Calculated properties

atomic O adsorbed on α-cristobalite SiO2(101) with 4.9 Si-CH3 per nm², coverage of 0.61 × 10¹⁴ cm⁻² | r²SCAN+rVV10 (remark: at best metastable, as a reacted form is lower in r2SCAN+rVV10) | deformation energy of the surface: 0.02 eV | interaction energy of the deformed adsorbate and surface: -0.23 eV | nonlocal dispersion term of the adsorption energy: -0.09 eV | zero-point energy change on adsorption: 0.02 eV | highest harmonic wavenumber of the adsorbate: 115 cm-1
H2 adsorbed on bare monoclinic HfO2(-111), coverage 0.76 per nm², intact | r²SCAN+rVV10 | deformation energy of the surface: 0.01 eV | deformation energy of the adsorbate: 0.00 eV | interaction energy of the deformed adsorbate and surface: -0.22 eV | nonlocal dispersion term of the adsorption energy: -0.06 eV | zero-point energy change on adsorption: 0.10 eV | highest harmonic wavenumber of the adsorbate: 4268 cm-1
InI3 adsorbed on hydroxylated α-Al2O3(0001), with 15.3 bridging OH per nm², coverage 0.73 per nm², intact | r²SCAN+rVV10 | deformation energy of the surface: 1.40 eV | deformation energy of the adsorbate: 1.32 eV | interaction energy of the deformed adsorbate and surface: -5.19 eV | nonlocal dispersion term of the adsorption energy: -0.62 eV | zero-point energy change on adsorption: 0.02 eV | highest harmonic wavenumber of the adsorbate: 180 cm-1
CF$_4$/(2×1)-O/W(110) with half a monolayer of threefold-site O, molecular adsorbate, areal density 0.88 nm⁻² | r²SCAN+rVV10 | deformation energy of the surface: 0.00 eV | deformation energy of the adsorbate: 0.00 eV | interaction energy of the deformed adsorbate and surface: -0.26 eV | nonlocal dispersion term of the adsorption energy: -0.19 eV | zero-point energy change on adsorption: 0.01 eV | highest harmonic wavenumber of the adsorbate: 1245 cm-1
NF$_3$/β-Si$_3$N$_4$(0001) with 6.0 OH and 6.0 NH per nm², molecular adsorbate, areal density 0.67 nm⁻² | r²SCAN+rVV10 (remark: the surface is metastable, as it has a lower form) | deformation energy of the surface: 0.00 eV | deformation energy of the adsorbate: 0.00 eV | interaction energy of the deformed adsorbate and surface: -0.30 eV | nonlocal dispersion term of the adsorption energy: -0.18 eV | zero-point energy change on adsorption: 0.02 eV | highest harmonic wavenumber of the adsorbate: 1049 cm-1
hexafluorobutadiene adsorbed on Si(100)-(2×1), with one Cl on each dimer atom, molecular adsorbate, areal density 0.85 nm⁻² | r²SCAN+rVV10 | deformation energy of the surface: 0.00 eV | deformation energy of the adsorbate: 0.00 eV | interaction energy of the deformed adsorbate and surface: -0.34 eV | nonlocal dispersion term of the adsorption energy: -0.24 eV
WCl$_5$ on the bare (101) surface of anatase TiO$_2$, molecular adsorbate, areal density 0.86 nm⁻² | r²SCAN+rVV10 | deformation energy of the surface: 2.35 eV | deformation energy of the adsorbate: 1.78 eV | interaction energy of the deformed adsorbate and surface: -6.35 eV | nonlocal dispersion term of the adsorption energy: -0.63 eV | zero-point energy change on adsorption: 0.03 eV | highest harmonic wavenumber of the adsorbate: 402 cm-1
ZrCp(NMe2)3 adsorbed on 4H-SiC(0001), with one H on each top Si atom, coverage 1.02 per nm², intact | r²SCAN+rVV10 | deformation energy of the surface: 0.00 eV | deformation energy of the adsorbate: 0.02 eV | interaction energy of the deformed adsorbate and surface: -0.57 eV | nonlocal dispersion term of the adsorption energy: -0.55 eV
BuPO3H2 adsorbed on TiN(111), with a full layer of O in the places of the next N, coverage 0.68 per nm², intact | r²SCAN+rVV10 (remark: an idealized termination; at best metastable, as a reacted form is lower in r2SCAN+rVV10; a bond of the surface opens) | deformation energy of the surface: 1.60 eV | deformation energy of the adsorbate: 0.74 eV | interaction energy of the deformed adsorbate and surface: -4.38 eV | nonlocal dispersion term of the adsorption energy: -0.42 eV
WF$_6$ adsorbed on hydroxylated m-ZrO$_2$($\bar{1}$11), 4.5 bridging OH nm⁻², molecular adsorbate, areal density 0.75 nm⁻² | r²SCAN+rVV10 (remark: a bond of the surface opens) | deformation energy of the surface: 2.13 eV | deformation energy of the adsorbate: 4.74 eV | interaction energy of the deformed adsorbate and surface: -9.73 eV | nonlocal dispersion term of the adsorption energy: -0.51 eV
H2 adsorbed on bare Ru(0001), coverage 0.99 per nm², intact | r²SCAN+rVV10 (remark: partly dissociated, with a bond stretched by over 18%; at best metastable, as a reacted form is lower in r2SCAN+rVV10) | deformation energy of the surface: 0.09 eV | deformation energy of the adsorbate: 0.50 eV | interaction energy of the deformed adsorbate and surface: -1.27 eV | nonlocal dispersion term of the adsorption energy: -0.08 eV | zero-point energy change on adsorption: 0.07 eV | highest harmonic wavenumber of the adsorbate: 2188 cm-1
atomic O adsorbed on bare CoSi2(111), ending in a Si-Co-Si trilayer, coverage of 0.91 × 10¹⁴ cm⁻² | r²SCAN+rVV10 (remark: a bond of the surface opens) | deformation energy of the surface: 0.51 eV | interaction energy of the deformed adsorbate and surface: -6.39 eV | nonlocal dispersion term of the adsorption energy: -0.14 eV | zero-point energy change on adsorption: 0.08 eV | highest harmonic wavenumber of the adsorbate: 673 cm-1